Simulation summary

compound, space group, case, expt., functional, result
InAl3As4, Cc, -, -, hybrid DFT (HSE06), calculated band gap Eg 2.07 eV
GeSi2C2Sn, P3m1, "Sb on the Ge site, 1 of 9 replaced", -, DFT (PBE), energy of substitution 1.52 eV
w-BN, P63mc, "C substituting for N, 1 in 18", -, MACE-MPA-0 (machine-learned potential), energy of substitution 2.92 eV
orthorhombic perovskite SrHfO3, Pnma, -, "a = 4.069 Å (perovskite, on the paper's own axes)", DFT (r2SCAN), lattice constant a 5.798 Å; unit cell dimension b 8.162 Å; c-axis lattice parameter 5.767 Å
TaNbC(11-20), P3m1, d_slab = 7.8 Å, -, DFT (PBEsol), electronic density of states near the Fermi level (within about 0.2 eV) 0.633 states/eV per atom
Ga3NSb2(100), I-4m2, d_slab = 3.9 Å, -, DFT (PBEsol), surface energy σ 0.32 J/m^2
Ga4PAs2Sb, Cm, -, -, PET-OMat-S (machine-learned potential), average volume per atom 24.5 Å³/atom
MoS2, -, "Nb on the Mo site in a sheet, 1 of 12 replaced", -, r2SCAN+D3(BJ)-ATM, electron affinity (EA) 6.00 eV